Simulation summary

According to r2SCAN with independent particles and G0W0's gap, at long wavelengths, Rb2LiSbCl6 [Fm-3m] (gap: G0W0, wavelength: 589, thickness: 500) has a long-wave refractive index by independent particles of 1.78 and a long-wave birefringence by independent particles of 0.000.